Within AM05, monoclinic Cd2Hg3ZnSe3Te3 in Cm, no. 8 (remark: doubtful: it includes the strain energy of another functional's geometry) is found to have an energy of mixing from Cd5ZnSe3Te3 and Hg5ZnSe3Te3 in the Cm structure of -3.327 meV/atom.